diamond cubic Si (space group Fd-3m), Ga on Si's site next to interstitial C, charge -1, Cs symmetry, atom: the defect's C, with 3 Si as neighbours by DFT (r2SCAN) → on-site IFC along the stiffest principal axis (rest of the lattice fixed) 42.7 eV/Å², on-site force constant along the intermediate principal axis (all other atoms fixed) 21.3 eV/Å², lowest eigenvalue of the single-atom Hessian (all other atoms frozen) 1.52 eV/Å²